Computed values

## GaSc2AlN4 (P2/m)
PBE results
formation energy: -1.20 eV/atom

## orthorhombic Ca2In2O5 (No. 25)
PBE results
remark: doubtful: it includes the strain energy of another functional's geometry
formation energy: -2.08 eV/atom

## tetragonal CsPbBrCl2 (No. 123)
PBE results
formation energy: -1.51 eV/atom

## rhombohedral SnW3O8 (No. 148)
PBEsol results
formation energy: -1.75 eV/atom